potassium nitrate phase IV (Pnma) was studied in hybrid DFT (HSE06), where its calculated bandgap energy equals 4.90 eV.

The (100) surface of monoclinic GaAlO3 (C2/m) (5.8 Å film) was studied in RPBE, where its VBM depth below vacuum equals 6.64 eV.

Within LDA (VWN), a sheet of PdBr2 (R-3m) (2 layers) is found to have an electronic density of states near the Fermi level (within about 0.2 eV) of 1.792 states/eV per atom.

PtPdGe₂ (Pmc2₁) was studied in DFT (LDA), where its calculated bandgap energy equals 0.00 eV.

Within DFT (PBEsol), a thin (101̄0)-oriented layer of barium chloride (BaCl₂) (~14 Å thick, outermost Cl replaced by Br) is found to have a VBM depth below vacuum of 6.91 eV.

Within DFT (r2SCAN), a neutral carbon-site vacancy (VC) (next to 4 Hf and 2 Ti) in HfTiCN (I4̄m2) (32-atom host supercell) is found to have an electronic density of states near the Fermi level (within about 0.4 eV) of 0.328 states/eV per atom.

Within MACE-MPA-0 (machine-learned potential), Ga₃Li₂NaS₃Se₃ (P31m) is found to have a V/N of 19.0 Å^3/atom.

GaIn₂Te₃ (P3̄m1) was studied in MACE-MPA-0 (machine-learned potential), where its G_Hill equals 17.53 GPa, its polycrystalline Young's modulus (Hill) equals 45.53 GPa, its elastic modulus C11 equals 59.95 GPa, its elastic modulus C12 equals 24.35 GPa, its elastic modulus C13 equals 28.67 GPa and its elastic modulus C33 equals 55.66 GPa.

An isolated sheet of SnGeSe₄ (P2/m) (1L) was studied in optB86b-vdW, where its VBM depth below vacuum equals 5.86 eV.

Within DFT (r2SCAN), Pd₄Se(001) surface (P4̄2₁c) (11.3-Å-thick slab) is found to have an electronic density of states near the Fermi level (within about 0.2 eV) of 0.582 states/eV per atom.

AlTi₂N MAX phase(112̄0) surface (7.5-Å-thick slab) was studied in DFT (r2SCAN), where its surface energy equals 2.40 J/m2.

Within DFT (PBE), the (11-20) surface of WP (P-6m2) (11.3 Å film) is found to have an electron work function of 4.75 eV.